Sc at the Σ3 (112)[1-10] symmetric tilt grain boundary (coherent twin) in bcc Mo, 1.37 solute atoms per nm²; DFT (PBEsol) (remark: the same calculation in r2SCAN missed its lab check; the solute's site lies off the boundary plane); E_seg at the most stable site (reference: most stable site in bulk Mo, negative = bound): 0.04 eV
amorphous Ga-Zn oxide (Ga:Zn = 5:1), O atom (neighbours Ga at 1.88 Å (which has 4 O), Ga at 1.98 Å (4 O), Zn at 2.00 Å (4 O)), defect-free, quenched sample 8, 1 eV broadening, energy scale calibrated to ZnO's measured peak; r2SCAN with a full core hole (remark: not checked against measurements; a learned potential made the glass); absolute height of the 1st of 3 peaks in the oxygen K-edge absorption spectrum: 1.35 Mb; absolute height of the 2nd of 3 peaks in the oxygen K-edge absorption spectrum: 0.69 Mb; O K-edge NEXAFS cross section at the 3rd of 3 maxima: 0.54 Mb
bare, unpassivated (10-10) AlN, W atom (bonded to 6 C) of intact adsorbed W(CO)6, 1.08 nm⁻² coverage; r2SCAN on r2SCAN+rVV10 geometries (remark: at best metastable, as a reacted form is lower; a bond of the surface opens); Bader charge on W in the ground state: 1.60 e; W Bader charge (core-hole state, incl. hole charge): 1.30 e; gain in QTAIM electron population of the adsorbate due to the core hole (exaggerates the charge transfer): 0.29
Ga7AlAs8 [F-43m, No. 216], Mo incorporated on the Al sublattice, ordered phase of the alloy; r2SCAN with HSE06 band edges (remark: spin-orbit coupling matters here, and is left out; less sure for a partly filled d or f shell; a charge may not be stable); (+1/0) defect level above the top of the valence band: 1.02 eV; (+1/0) defect level below the bottom of the conduction band: 0.46 eV; (0/-1) defect level above the top of the valence band: 1.09 eV; (0/-1) defect level below the bottom of the conduction band: 0.39 eV
atomic Cl adsorbed on Ru/Si-terminated CsCl-type RuSi(110) precovered with 6.2 P per nm², 0.97 nm² cell; rev-vdW-DF2 (remark: the surface itself rearranges); nearest-neighbour Cl_ads–Si_surf distance: 2.14 Å
hydrolytic cleavage of the zirconium–oxygen bond of the ZrO2 model compound Zr(OH)3-OZr(OH)3 by H3O⁺ in aqueous acid, no additional explicit H2O molecules, 1 mol/L etchant, hydrolytic route; r2SCAN-D4/SMD//B3LYP-D4 (remark: this method missed its lab check; the change with temperature is unreliable; the metal has fewer neighbors than in many solids, so may react far more easily than its film; the metal may hold too few waters; with so few waters the barrier may be far off; ωB97M-V's barriers on metals are below measured ones; forms with a further bridge, which can be much lower, were left out); log10 of the reaction rate per bond in 1/s from the Eyring equation at 80 °C with 1 M etchant: 4.1; log10 of the reaction rate per bond in 1/s from the Eyring equation at 160 °C with 1 M etchant: 5.7
SiHCl2 on the PF3-modified NiSi2(111) slab (silicon termination, initial PF3 surface density 1.7 per nm²), surface cell area 1.15 nm²; RPBE//rev-vdW-DF2 (remark: the same calculation in rev-vdW-DF2 missed its lab check on clean surfaces; an adsorbed state may be short-lived); ΔE_form with HCl, SiH4 and H2 gases as the energy reference: -1.77 eV; coverage-induced change in adsorption energy from the clean surface (positive if weaker): -0.12 eV
germanium vacancy (V_Ge) near the interface of SiO2 with (001)-oriented Si0.5Ge0.5 biaxially strained to match silicon, 4.9 Å deep on the Si0.5Ge0.5 side of interface 1, site with 2 Ge and 2 Si bonds, EF = E_VBM(Si0.5Ge0.5), μ from Ge; HISS (remark: one site in one model; not checked against measurements); formation energy for a defect charge of +1: 4.17 eV; formation energy for a defect charge of 0: 4.10 eV; formation energy for a defect charge of -1: 4.34 eV
a free-standing (001) film of 6 cation layers cut from antipolar orthorhombic (Pbca) ZrO2, indexed on a 10.1 × 5.3 × 5.1 Å cell, bare, doped with 1 Sr for Zr and 1 O vacancy per 53 Å² cell, dopants in the second cation layer; r2SCAN+rVV10 (remark: not checked against measurements; includes a lasting rearrangement of the host); average bond-vector distortion on doping, cation layer 1 counted from the dopant side: 0.82 Å; average bond-vector distortion on doping, cation layer 2 counted from the dopant side: 0.78 Å; average bond-vector distortion on doping, cation layer 3 counted from the dopant side: 0.34 Å; average bond-vector distortion on doping, cation layer 4 counted from the dopant side: 0.06 Å; average bond-vector distortion on doping, cation layer 5 counted from the dopant side: 0.03 Å; average bond-vector distortion on doping, cation layer 6 counted from the dopant side: 0.02 Å
2H-WS2, pair made of H in an interstitial position and Ta incorporated on the W sublattice, 2H polytype, at the measured lattice, charge 0, atom: Ta with 1 H at 1.91 Å and 6 S at 2.42 to 2.47 Å, part of the defect; PBEsol ΔSCF on r2SCAN geometries (remark: such values missed their lab check, which had only other elements; the frozen core may make Ta's shifts 10 to 20% too large); Ta 4f binding energy minus that of tantalum substituting for tungsten in charge state -1: 0.76 eV
InGaZnO4 [P2/m, No. 10], pair made of interstitial O and Hf incorporated on the In sublattice, with an ordered cation distribution, In sublattice site surrounded by 6 O at 2.19 Å on average, net spin moment 1 μB when the charge is +2 and 0 μB when it is +1; HSE06 hybrid DFT (remark: from an extrapolated curve; such values missed their lab check); Franck–Condon shift dFC in charge state +2, from the geometry of charge state +1: 1.24 eV; SHR in charge state +2, from the geometry of charge state +1: 40
Si-Si cleavage by OH⁻(aq) in SiGe modeled as the SiF3-Si(GeH3)3 cluster, 3 additional explicit water molecules, 1 M etchant, associative mechanism; ωB97M-V/SMD//B3LYP-D4 (remark: this method missed its lab check); ΔEel(TS4, H transfer) vs. separated reactants: -111.1 kJ mol⁻¹; relative electronic energy of the product complex (separated reactants set to zero): -242.9 kJ mol⁻¹
Si-on-Ga substitution near the SiO2/polar GaN interfaces, Ga-face GaN(0001)/SiO2, interface no. 1, 3.3 Å on the GaN side; TASK (remark: one site in one model; shallow levels aren't counted); stable charge state q at EF = EV (GaN): 1 e; stable defect charge state at EF = EC of GaN: 0.00 e
HfZrO4 [Pc, No. 7], Au incorporated on the Hf sublattice, spin-polarized, total moment 1 μB at charge state -2 and 0 μB at charge state -3; HISS (remark: it has rearranged away from the named sites; one vibration describes it poorly; such barriers missed their lab check, and real ones can be far lower); classical electron trapping barrier from configuration-coordinate potential energy curves, defect charge -2 before capture: 0.48 eV; Marcus barrier height for electron trapping at the defect with charge -2: 0.08 eV
the reaction CH3NH* → CH3N* + H* on Al-terminated NiAl(100); r2SCAN+rVV10//rev-vdW-DF2 (remark: the same calculation in rev-vdW-DF2 missed its lab check); activation energy from the adsorbed reactant: 1.30 eV
amorphous In-Ga-Zn-O (In:Ga:Zn = 1:1:2), O atom (of a hydroxyl; neighbours Zn at 2.09 Å (which has 4 O), In at 2.16 Å (6 O), In at 2.32 Å (5 O); H at 0.995 Å; 1.0 Å from the defect) at interstitial H (charge +1; as a hydroxyl; nearest metals Zn at 2.5 Å, Zn at 2.5 Å, In at 2.7 Å, In at 2.7 Å and In at 2.7 Å); LAK on r2SCAN geometries (remark: such values missed their lab check; a learned potential made the glass; includes a lasting rearrangement of the glass); ¹⁷O C_Q: -4.69 MHz; asymmetry ηQ of the quadrupole coupling tensor: 0.51